GAM run on (10-10) Zr₆RuIn surface [R-3], 7.0 Å thick (remark: doubtful: it includes the strain energy of another functional's geometry) finished: E_surf = 1.9 J m⁻²
GGA-PBEsol run on ZrPt6Zn5 [Cmmm], (010) surface, 18.0 Å film finished: E_surf = 1.9 J m⁻²
HISS run on (100) B₅P₂AsSb₂ surface [C2], 7.7 Å thick (remark: doubtful: it includes the strain energy of another functional's geometry) finished: E_surf = 2.1 J m⁻²
HSEsol run on LaCuAlSi2 [I-4m2], (100) surface, 8.1 Å film (remark: doubtful: it includes the strain energy of another functional's geometry) finished: E_surf = 1.2 J m⁻²
HSE06 hybrid DFT run on Ti4CuGaN2 [P-6m2], (11-20) surface, 7.4 Å film (remark: doubtful: it includes the strain energy of another functional's geometry) finished: E_surf = 2.2 J m⁻²
MACE-MPA-0 (machine-learned potential) run on (100) WPt₃ surface [Pmmn], 6.8 Å thick finished: E_surf = 1.9 J m⁻²
r2SCAN meta-GGA run on Ca2AuO2Br [R-3m], (11-20) surface, 7.5 Å film finished: E_surf = 0.7 J m⁻²
GGA-PBEsol run on MgNi6In5 [C2/m], (100) surface, 6.5 Å film finished: E_surf = 1.2 J m⁻²
r²SCAN+rVV10 run on (100) Ti₆CoCu surface [I4/mmm], 8.4 Å thick finished: E_surf = 2.1 J m⁻²
PET-MAD-S 1.6 (machine-learned potential) run on (010) Rb₂AgNbS₄ surface [Fddd], 10.1 Å thick finished: E_surf = 0.3 J m⁻²
GGA-PBEsol run on Fe3RhCo2 [P4/mmm], (110) surface, 8.1 Å film finished: E_surf = 2.5 J m⁻²
PET-OMat-S (machine-learned potential) run on (001) Cr₄Ni surface [Fmmm], 9.9 Å thick finished: E_surf = 3.2 J m⁻²
HSEsol run on (010) Cs₂CaClI₃ surface [Immm], 15.1 Å thick (remark: doubtful: it includes the strain energy of another functional's geometry) finished: E_surf = 0.1 J m⁻²
PET-OMat-S (machine-learned potential) run on BaCu2In [R-3m], (11-20) surface, 6.7 Å film finished: E_surf = 0.7 J m⁻²
HSE06 hybrid DFT run on In4SnTe5 [I4/mmm], (110) surface, 12.4 Å film (remark: doubtful: it includes the strain energy of another functional's geometry) finished: E_surf = 0.2 J m⁻²
MS-PBEl run on Pd3Ag4 [Immm], (010) surface, 9.9 Å film (remark: doubtful: it includes the strain energy of another functional's geometry) finished: E_surf = 1.3 J m⁻²
PET-OMAD-S (machine-learned potential) run on (10-10) Sc₃Ir₂In₃ surface [P-62m], 19.2 Å thick finished: E_surf = 1.7 J m⁻²
SevenNet-l3i5 (machine-learned potential) run on (101) Fe₂Pt₃Ni surface [P4/mmm], 10.4 Å thick finished: E_surf = 1.7 J m⁻²
r2SCAN meta-GGA run on (010) Ga₂Al₂AsSb₃ surface [Cm], 6.4 Å thick finished: E_surf = 0.7 J m⁻²
optB86b-vdW run on (111) alpha′-Ag₃In surface, 4.8 Å thick (remark: doubtful: it includes the strain energy of another functional's geometry) finished: E_surf = 0.8 J m⁻²
vdW-DF-cx run on (100) Cd₄HgS₄Te surface [Imm2], 8.5 Å thick (remark: doubtful: it includes the strain energy of another functional's geometry) finished: E_surf = 0.5 J m⁻²
PET-MAD-S 1.6 (machine-learned potential) run on (110) SnAu surface [Pm-3m], 7.4 Å thick finished: E_surf = 0.5 J m⁻²
r2SCAN meta-GGA run on (010) Lu₂Si₂O₇ surface [P2₁/c], 10.6 Å thick finished: E_surf = 1.2 J m⁻²
WC run on (100) MgPdGa surface [I4mm], 4.9 Å thick (remark: doubtful: it includes the strain energy of another functional's geometry) finished: E_surf = 1.5 J m⁻²